r2SCAN, against HSE06's band edges gives Niᵢ in double perovskite WMgCa₂O₆ a donor ionization energy of 1.28 eV and a depth of the deepest CTL from the closest band edge of 1.84 eV.